gaseous aluminium tribromide (AlBr3), Br atom (bonded to Al; one of 3 alike), isolated molecule; r2SCAN+rVV10; bond length Br-Al 2.22 Å
SiO2(101) (α-cristobalite, single SiOH: 4.9 nm⁻²), Br atom (bonded to Al) of intact adsorbed AlBr3, θ = 0.61 nm⁻²; r2SCAN+rVV10; bond length Br-Al 2.25 Å; height above the adsorbate-free surface's top heavy atom 2.8 Å